Experiment gives Ba2NiF6 (I4/mmm) an ordered moment of 1.9 μB (tetragonal, for Ni, 4.2 K).
Q: What does DFT-r2SCAN give for Ba2NiF6 in I4/mmm?
A: The maximum local spin moment is 1.773 μB.

Q: What does DFT-r2SCAN give for UFe2P2 in P4/nmm (+1.5% biaxial strain in the (001) plane) (remark: doubtful)?
A: The lowest q = 0 optical phonon frequency ν_opt (minus sign if imaginary) is -259.7 cm⁻¹.

Q: What does DFT-r2SCAN give for GeSi₃ in P4̄m2 (same cell size and shape as SnSi₃)?
A: The bulk modulus B is 50 GPa.

Task: estimate the DFT-HSE06 result for alpha-Ti in P63/mmc (+4.5% shear strain between [0001] and [11-20]).
Answer: average band velocity magnitude at EF 4.631 10⁵ m/s

Q: What does DFT-r2SCAN give for CoRu₂ in Cmcm?
A: The mean density of states in a window of roughly ±0.2 eV centred on EF is 1.204 states/eV per atom, the Voigt–Reuss–Hill shear modulus is 175.1 GPa, the Hill-averaged Young's modulus is 442.7 GPa, the ν_VRH is 0.264, the longitudinal sound velocity vl (polycrystalline) is 6.859 km s⁻¹ and the shear sound speed (polycrystalline) is 3.882 km s⁻¹.

Q: What does TASK give for In₅Ga₃Se₇S in P3m1?
A: The calculated Eg^dir is 1.570 eV.

Q: What does r2SCAN+rVV10 give for Sc2C in P-3m1 (-0.75% biaxial strain in the (0001) plane)?
A: The calculated energy gap is 0.00 eV.

Task: estimate the DFT-r2SCAN result for Ca₂Ni₃ in P3̄m1.
Answer: cell volume per atom 22.2 Å³/atom

Task: estimate the HSEsol result for Zn₃CdHgSeTe₄ in Pm (-3% uniaxial deformation along [010]).
Answer: calculated energy gap 0.55 eV

Q: What does MACE-MPA-0 (machine-learned potential) give for TaNi₄Al₅ in P4/mmm?
A: The lowest q = 0 optical phonon frequency ν_opt (minus sign if imaginary) is 71.84 cm⁻¹.

Task: estimate the MACE-MPA-0 (machine-learned potential) result for Fe₂PtNi₉ in P4/mmm.
Answer: formation energy per atom -0.08 eV atom⁻¹

Task: estimate the DFT (LDA) result for C₅FeSe₅ in C2/c.
Answer: average electron effective mass 4.18 m0